First-principles data

1. Hg4BeSe5 (I-4): r2SCAN+rVV10 formation energy per atom -0.35 eV/atom
2. Cd2GeSiP4 (I-4, No. 82): r2SCAN+rVV10 formation energy per atom -0.22 eV/atom
3. NiZn6 (Cmcm, No. 63): r²SCAN formation energy per atom -0.11 eV/atom
4. AgMgGaTe3 (P-4, No. 81): HSEsol formation energy per atom -0.56 eV/atom
5. chalcopyrite MgSiSb2: r²SCAN formation energy per atom -0.12 eV/atom
6. TiGeSi (C2/c): r²SCAN formation energy per atom -0.43 eV/atom
7. hexagonal GeSb4Te7 (P-3m1): r2SCAN+D4 formation energy per atom -0.11 eV/atom; vs measured: formation enthalpy -135.32 kJ/mol, or -0.11687 eV/atom (layered tetradymite-like, 298 K, silver-saturated, extrapolated from 455-505 K, EMF of galvanic cells)
8. Sc2ZrCo (Pnma, No. 62): PBEsol formation energy per atom -0.22 eV/atom
9. Ho3SnSe2 (C2/m, No. 12), no spin: r2SCAN+rVV10 formation energy per atom -1.67 eV/atom
10. Ba24CrW7O48 (Fm-3m, No. 225): HSE06 formation energy per atom -2.56 eV/atom
11. Sr2NiTeO6 (P-1, No. 2): HSE06 formation energy per atom -2.05 eV/atom
12. Hf3SnN2 (P6_3/mmc, No. 194): r²SCAN formation energy per atom -1.38 eV/atom